Computed values

Formula; Symmetry; System; experiment; Functional; Result
Ir2Rh; Immm; (001) slab, 16.2-Å-thick slab; -; HSE06; electron work function 4.74 eV
lithium cyanide (LiCN); Pnma; (110) slab, 10.1-Å-thick slab; -; r2SCAN; ionisation energy 7.62 eV
ScRhAs; Pnma; (001) slab, 7.5-Å-thick slab; -; r2SCAN; DOS within ~0.2 eV of E_F 0.648 states/eV per atom
Ti2NbZn3; P4/mmm; (110) slab, 7.9-Å-thick slab; -; r2SCAN+D3(BJ); surface formation energy 2.35 J m-2
NbSn2; I4/mmm; (100) slab, 5.4-Å-thick slab; bulk NbSn2 (Fddd): band gap = 0 eV (a metal, no gap); HSE06; computed VBM–CBM gap 0.00 eV
In5GaN4As2; P1; germanium on the arsenic site (next to 1 Ga and 3 In), on 1 of 4 sublattice sites; -; r2SCAN; substitution energy 1.05 eV
U2Ru2Sn; P4/mbm; (100) surface, 7.5 Å film; -; HSE06; computed VBM–CBM gap 0.00 eV
La4HfTi2O12; R-3; -; -; r2SCAN; "harmonic average of the effective mass of holes over crystal directions 1.280 m_e; energy relative to the composition-weighted average of La4Ti3O12 and La4Hf3O12 in their R-3 forms 9.888 meV atom⁻¹"